1. lanthanum oxyselenide (La<sub>2</sub>O<sub>2</sub>Se) (space group P-3m1): GW (G0W0 from r2SCAN) quasiparticle weight at valence top 0.79, quasiparticle weight at conduction bottom 0.81
2. AgCuHgGeS<sub>4</sub> (space group I-4): GW (G0W0 from HSE06) quasiparticle weight at valence top 0.75, quasiparticle weight at conduction bottom 0.79
3. CuBe<sub>2</sub>GaSe<sub>4</sub> (space group I-42m): GW (G0W0 from r2SCAN) quasiparticle weight at valence top 0.74, quasiparticle weight at conduction bottom 0.80
4. MgCd<sub>3</sub>O<sub>4</sub> (space group P-43m): GW (G0W0 from r2SCAN) quasiparticle weight at valence top 0.71, quasiparticle weight at conduction bottom 0.80, theoretical band gap with spin-orbit coupling 1.95 eV, theoretical least direct gap with spin-orbit coupling 1.95 eV
5. NiGe<sub>3</sub>P<sub>4</sub> (space group I-42m): GW (G0W0 from HSE06) quasiparticle weight at valence top 0.74, quasiparticle weight at conduction bottom 0.74
6. Cu₂HgSnSeS₃ (space group Cm, No. 8): GW (G0W0 from HSE06) quasiparticle weight at valence top 0.71, quasiparticle weight at conduction bottom 0.76
7. stannite-type Cu<sub>2</sub>CdGeTe<sub>4</sub>: GW (G0W0 from HSE06) quasiparticle weight at valence top 0.75, quasiparticle weight at conduction bottom 0.77
8. SrYCuSeS<sub>2</sub> (space group Cmcm): GW (G0W0 from r2SCAN) quasiparticle weight at valence top 0.74, quasiparticle weight at conduction bottom 0.79
9. Cu<sub>2</sub>ZnSiSe<sub>2</sub>S<sub>2</sub> (space group Fmm2): GW (G0W0 from r2SCAN) quasiparticle weight at valence top 0.72, quasiparticle weight at conduction bottom 0.79
10. Ag<sub>2</sub>ZnSiO<sub>4</sub> (space group I-4): GW (G0W0 from r2SCAN) quasiparticle weight at valence top 0.76, quasiparticle weight at conduction bottom 0.82
11. B3 zinc monoxide: GW (G0W0 from r2SCAN) quasiparticle weight at valence top 0.75, quasiparticle weight at conduction bottom 0.81
12. Ca<sub>2</sub>CuZn<sub>2</sub>P<sub>3</sub> (space group P6<sub>3</sub>/mmc): GW (G0W0 from r2SCAN) quasiparticle weight at valence top 0.75, quasiparticle weight at conduction bottom 0.78